Computed values

Within r2SCAN, a Zn atom (bonded to 4 O; 3.92 Å from the defect) at an O vacancy holding one H (charge -1; as H on metal; the missing O was bonded to 1 Ga and 3 Zn; nearest metals Ga at 1.6 Å, Zn at 1.8 Å, Zn at 2.1 Å, Zn at 2.7 Å and Ga at 3.2 Å) in amorphous Ga-Zn mixed oxide with a molar Ga-to-Zn ratio of 1:5 (remark: not checked against measurements; a learned potential made the glass; metals trap two of the electrons, and in HSE06 such forms are almost never as stable as charge +1; without the cell's charged background, about 0.2 eV higher per unit of positive charge; with the core hole its sign may differ) is found to have a Zn 1s binding energy shift without final-state effects, relative to the Zn average in the defect-free film of -0.36 eV and an initial-state Zn 1s core-level binding energy shift relative to the same atom in the defect-free structure of -0.07 eV.